DFT results

| formula | symmetry | theory | result |
|---|---|---|---|
| AgGePH3Br3 | R3m | DFT-HSE06 | magnetic moment 0.0 Bohr magnetons per atom |
| AsSSc2(001) surface | P4/nmm | DFT-r2SCAN | E_vac − E_F 2.6 eV |